crystal	symmetry	method	result
tetragonal In1 Ni1 Pd6	P4/mmm, #123	r2SCAN	Ni-3d N(E_F) per eV per Ni atom 1.66; Pd-4d N(E_F) per eV per Pd atom 0.89; In-5s N(E_F) per eV per In atom 0.12; In-5p N(E_F) per eV per In atom 0.19
monoclinic I12 Mg1 Mn5	C2/m, #12	r2SCAN+U+rVV10	3d orbital population per Mn atom (occupied states) 5.2; occupied Mn 3d band centre relative to the VBM -3.93 eV; 5p orbital population per I atom (occupied states) 5.5; occupied I 5p band centre relative to the VBM -2.02 eV
monoclinic C19H16ClRh	C2, #5	r2SCAN+rVV10	mean atomic volume 10.0 A^3/atom
Fe6PdPt	Cmmm	r2SCAN	enthalpy of formation -0.09 eV/atom